Calculated properties

According to MACE-MPA-0+D3(BJ) (machine-learned potential), SnAlAgTeS3 (P1, triclinic) has a volume of 25.5 Å³/atom.
According to HSE12s, PtRh2Mo3 (P4/mmm, tetragonal) (in the V3Rh2Pt lattice) has a calculated energy band gap of 0.00 eV.
At the PET-OMat-S (machine-learned potential) level, Co2RuW (I-4m2, tetragonal) (remark: without LO-TO splitting) shows a highest Γ-point phonon frequency of 216 cm^-1.
According to r2SCAN+rVV10, Mg2GeZnO4 (Pmm2, orthorhombic) has an electron effective mass m* of 0.41 m₀.
According to DFT-r2SCAN, Au3BiSe4 (C2/m) has an E_form of -0.11 eV/atom.
According to r2SCAN+SOC, AuW5 (Cmmm, orthorhombic) (in the Ta5Au lattice) has a calculated energy band gap of 0.00 eV.
According to DFT-PBEsol, YIn2Sc4N7 (R3m, rhombohedral) has a mh* (harmonic average over directions) of 0.401 m₀, an isotropic shear modulus μ (Hill approximation) of 120.6 GPa, a Young's modulus (Voigt–Reuss–Hill average) of 300.1 GPa, an elastic constant C11 of 383.1 GPa and an elastic constant C12 of 111.3 GPa.
At the DFT-PBEsol level, Ba2AuO2F (R-3m) shows an incompressibility of 47 GPa.
At the TPSSh level, Rb2NbMnF6 (Fm-3m) shows a largest local magnetic moment (spin contribution) of 4.602 μB.
According to DFT-HSE06, Pb4STe3 (R3m, rhombohedral) has a calculated Eg (direct) of 1.571 eV.
At the DFT-PBEsol level, Al5NbTi2 (Pmmm, orthorhombic) shows an E_form of -0.40 eV/atom.
At the WC level, gallium niobate (GaNbO4) (I-4, tetragonal) (+2% uniaxial strain parallel to [110]) shows a calculated energy band gap of 4.80 eV.